* scandium hafnium indium carbide Sc2HfInC (P4/mmm): DFT (r2SCAN) volume 18.5 Å^3/atom
* TiFeCoSn (F-43m): DFT (r2SCAN) logarithmic volume derivative of the magnetic moment 2.04, K 151 GPa
* Hf4CoNi (I422): r2SCAN+SOC MAE/V -1.77 MJ/m³, magnetocrystalline anisotropy energy -1.2 meV per magnetic atom, spin magnetization μ₀M 0.12 T
* GdYbAg2 intermetallic (Fm-3m): DFT (r2SCAN) occupation n_5d per Gd atom 2.2, normalized first moment of the occupied Gd 5d projected density of states about E_F -1.85 eV, occupation n_4f per Gd atom 7.0, normalized first moment of the occupied Gd 4f projected density of states about E_F -5.91 eV, occupation n_5d per Yb atom 1.9, normalized first moment of the occupied Yb 5d projected density of states about E_F -2.30 eV
* GaCuBrCl3 (P1): r2SCAN+rVV10 magnitude of C_Q(Ga) 0.870 MHz, frequency of the uppermost Ga NQR line 0.487 MHz, V_zz(Br) 36.1 ×10²¹ V/m², Br quadrupolar asymmetry parameter η_Q 0.64, magnitude of C_Q(Br) 269 MHz, frequency of the uppermost Br NQR line 144 MHz
* potassium uranium oxide K2U7O22 (Pbam): hybrid DFT (HSE06) theoretical E_gap 3.45 eV
* BaCa2Bi2O7 (I4/mmm): DFT (r2SCAN) (remark: metallic, and in good metals electrons carry most of the heat) ratio of bulk to shear moduli (K/G) 2.55, longitudinal speed of sound 5.10 km s⁻¹, transverse sound velocity 2.59 km s⁻¹, mean sound velocity v_m 2.90 km s⁻¹, θ_D 343 K, minimum lattice contribution to the thermal conductivity 0.90 W/m·K
* Ti4GaSn intermetallic (P-6m2): DFT (r2SCAN) rigidity modulus 69.5 GPa, tensile modulus 175 GPa, Poisson's ratio σ 0.26, density ρ 6.12 g/cm3, K 119 GPa, universal anisotropy factor A_U 0.31